B3LYP-D4/C-PCM run on intermediate in the aqueous cleavage of the Si-H bond of Si(OSiH3)(SiH3)2-H (a cluster model of silicon's native oxide) by HF2⁻ with NH4⁺, 3 further explicit waters, etchant at 1 mol/L, its parts already together, associative path; at this point: adduct finished: Si-H distance (bond to the leaving group) = 1.482 Å, Si-F distance (new bond) = 1.892 Å, angle between the new bond and the bond to the leaving group = 86 degrees
B3LYP-D4/C-PCM run on the second intermediate in the aqueous cleavage of the Si-H bond of Si(SiH3)F2-H (a cluster model of silicon) by acid hydrolysis with H3O⁺, 3 further explicit waters, etchant at 1 mol/L, associative path; at this point: adduct finished: Si-H distance (bond to the leaving group) = 1.480 Å, Si-O distance (new bond) = 1.716 Å, angle between the new bond and the bond to the leaving group = 116 degrees